compound & system & functional & remark & energy of the highest point on the proposed path relative to the gas-phase reactant [eV] \\
\hline
PtF6* → PtF5* + F* on Si-terminated PtSi(011) (b < a < c) with 5.7 Cl nm⁻² preadsorbed & supercell area of 1.58 nm² & r²SCAN+rVV10//rev-vdW-DF2 & the same calculation in rev-vdW-DF2 missed its lab check on clean surfaces' barriers; the surface itself rearranges; the layer rearranges into a higher form than its reference, and a lower one may exist; any barrier to entering the layer is left out; no saddle, as the path falls straight to the products; further bonds break past the saddle & -4.88 \\
elementary step SiH3Cl* → SiH2Cl* + H* on the Si termination of NbSi2(10-12) at 9.1 nm⁻² Cl precoverage & supercell area of 1.53 nm² & RPBE//rev-vdW-DF2 & the layer has a lower arrangement that the search missed; the surface itself rearranges; counts from the reactant's rearranged layer; the top may be too high, as its layer is in a higher form than the reactant's; the search may have missed a lower arrangement of the layer; may include a further rebuilding of the surface; the barrier may be far too high, as the top wasn't joined to the reactant; no saddle, as the path falls straight to the products & 1.17 \\
reaction MoCp2Cl2* → MoCpCl2* + (Cp)* on Mo(110) precovered with 5.7 CH3 per nm² & supercell area of 1.75 nm² & rev-vdW-DF2 & this method missed its lab check on clean surfaces' barriers; any barrier to entering the layer is left out; no saddle, and the path may rise further & -0.38 \\
elementary step MoF5* → MoF4* + F* on the Si termination of tetragonal MoSi2(112) at 19.4 nm⁻² Mo precoverage & supercell area of 1.24 nm² & r²SCAN+rVV10//rev-vdW-DF2 & the same calculation in rev-vdW-DF2 missed its lab check on clean surfaces' barriers; the surface itself rearranges; the barrier may be far too high, as the top wasn't joined to the reactant; no saddle, as the path falls straight to the products; further bonds break past the saddle & -6.28 \\
reaction Al(CH3)2Cl* → Al(CH3)2* + Cl* on Al/Co-terminated CoAl(110) precovered with 6.6 Cl per nm² & supercell area of 0.91 nm² & rev-vdW-DF2 & this method missed its lab check on clean surfaces' barriers; the program warned about an electronic state; the layer rearranges into a higher form than its reference, and a lower one may exist; any barrier to entering the layer is left out; no saddle, and the path may rise further & 0.15 \\
reaction AlH3(N(CH3)3)* → AlH3* + N(CH3)3* on Al/Ir-terminated IrAl(110) precovered with 15.6 Ir per nm² & supercell area of 1.02 nm² & RPBE//rev-vdW-DF2 & no saddle, and the path may rise further & -1.66 \\
reaction Ir(C2H4)2(acac)* → Ir(C2H4)2* + acac* on Ir(211) precovered with 4.4 Al per nm² & 1.82 nm² cell, acac: acetylacetonate & optB88-vdW//rev-vdW-DF2 & the same calculation in rev-vdW-DF2 missed its lab check on clean surfaces' barriers; the barrier may be far too high, as the path may not begin at the reactant's lowest pose; no saddle was found on the path & -3.17 \\
the reaction Si3H8* → SiH3SiH2* + SiH3* on Si-terminated tetragonal WSi2(112) precovered with 18.5 W per nm² & 1.24 nm² cell & r²SCAN+rVV10//rev-vdW-DF2 & the same calculation in rev-vdW-DF2 missed its lab check on clean surfaces' barriers; the layer is metastable; no saddle, as the path falls straight to the products; a reactant or product has no intact minimum; further bonds break past the saddle & -7.72 \\